First-principles data

Task: estimate the r2SCAN+D3(BJ)+SOC result for Cd2OS (P3m1) (at 0.5 GPa).
Answer: atomic volume 20.1 Å³/atom

Task: estimate the r2SCAN meta-GGA result for CsLiSnBr4Cl2 (C2) (-1% biaxial strain in the (001) plane).
Answer: min. optical phonon freq. at Γ (imag. as negative) 28.01 1/cm

Task: estimate the CHGNet 0.3.0 (machine-learned potential) result for yttrium nickel borocarbide (I4/mmm) (+1.2% (100) biaxial strain).
Answer: strain energy 1.086 meV per atom and average in-plane normal stress (+ tensile, − compressive) 1.466 GPa

Q: What does evGW@r2SCAN give for TlHfS$_{2}$Cl (P2$_{1}$/m) (+3% [010] uniaxial strain)?
A: The calculated smallest valence-to-conduction band gap at the same k-point is 3.087 eV.

Q: What does r2SCAN meta-GGA give for ZrOSe (P4/nmm)?
A: The calculated band-gap energy is 1.01 eV.

Task: estimate the PET-MAD-S 1.6 (machine-learned potential) result for LiZrIrSn (F-43m).
Answer: atomic volume 16.9 Å³/atom

Task: estimate the DFT (PBEsol) result for YRu$_{2}$GeSi (I4mm) (+3% (001) biaxial strain).
Answer: min. optical phonon freq. at Γ (imag. as negative) 120.4 1/cm

Q: What does GFN1-xTB (tight binding) give for ordered Ga$_{0.75}$Al$_{0.25}$N (I-42m) (-1.5% [001] uniaxial strain)?
A: The strain energy is 0.883 meV per atom and the tension-positive uniaxial stress is -1.471 GPa.

Q: What does MS-B86bl give for ZrGa2In (P4/mmm)?
A: The formation energy from the elements is -0.41 eV/atom.

Task: estimate the mBEEF result for zinc aluminate spinel (-1.5% [110] uniaxial strain).
Answer: strain energy 2.044 meV per atom and tension-positive uniaxial stress -4.745 GPa

Task: estimate the r2SCAN meta-GGA result for Sr$_{2}$CoAuP$_{2}$ (P-6m2).
Answer: atomic volume 21.8 Å³/atom

Task: estimate the HSE06 hybrid DFT result for KRb3Ge2As4 (Cm).
Answer: average distance from Rb to its 10 nearest neighbors 3.708 Å and average distance from K to its 10 nearest neighbors 3.677 Å

Q: What does HSE06 hybrid DFT give for SnPbSi (P-3m1)?
A: The C$_{33}$ is 94.51 GPa, the C$_{44}$ is 22.59 GPa, the Hill-averaged Poisson ratio is 0.283, the longitudinal wave velocity of the polycrystalline aggregate is 3.460 km/s, the polycrystalline shear wave velocity is 1.904 km/s and the Debye temperature from elastic wave velocities is 200.1 K.

Task: estimate the DFT (PBEsol) result for Al4AsSb3 (R3m) (on the lattice of Ga4AsSb3).
Answer: calculated smallest valence-to-conduction band gap at the same k-point 0.457 eV

Task: estimate the SevenNet-l3i5 (machine-learned potential) result for PbRu2O6 (P-31m) (remark: without LO-TO splitting).
Answer: highest optical phonon frequency at Γ 550 1/cm

Q: What does r2SCAN+SOC give for ordered W$_{0.75}$Mo$_{0.25}$C (Amm2)?
A: The atomic volume is 10.4 Å³/atom.